Calculations on Ba4Ni3C18 [P-3m1] with r²SCAN+rVV10 (remark: the magnetic order is undecided) yield a net magnetization of 0.03 μ_B/atom.
Calculations on Cr2CoIr2B4 [Cmmm] with DFT (r2SCAN) yield a ΔHf of -0.22 eV atom⁻¹.